Calculated properties

With rev-vdW-DF2, we obtain for lanthanum diiodide in I4/mmm a net magnetic moment μ of 0.00 μB/atom. Calculations on sodium cuprate(III) in Cmcm (temperature: 300) with Boltzmann equation in r²SCAN+U yield an average lattice thermal conductivity at 300 K from the Boltzmann transport equation with r2SCAN+U of 8.35 W/(m·K), a smallest eigenvalue of the κ_lat tensor (r2SCAN+U, T = 300 K) of 3.96 W/(m·K), a maximum-to-minimum directional phonon thermal conductivity ratio at 300 K from r²SCAN+U of 4.2, a mean phonon Γ/ω (r2SCAN+U, 300 K) of 2.7 % and a wave-like tunneling fraction of the lattice thermal conductivity at 300 K from the Boltzmann transport equation with r2SCAN+U of 5.16 %. With hybrid DFT (HSE06), we obtain for Mg6SeS5 in P-4m2 a formation energy per atom of -1.46 eV/atom. With r²SCAN+rVV10, we obtain for the (010) facet of Tb4CoFeAlCrO12 in P-1 a surface energy per unit area of 1.92 J/m^2. Calculations on TiB2O5 in P21/c with DFT (r2SCAN) yield a shear modulus G of 127 GPa and an E of 315 GPa. With DFT (r2SCAN), we obtain for CaBi6S4 in R-3m a cell volume per atom of 31.2 Å³ per atom. Calculations on LaNb3O6 in P6322 with DFT (r2SCAN) yield a formation energy per atom of -2.99 eV/atom. Calculations on Gd3InO6 in R-3 with DFT (r2SCAN) yield a net magnetic moment μ of 0.00 μB/atom.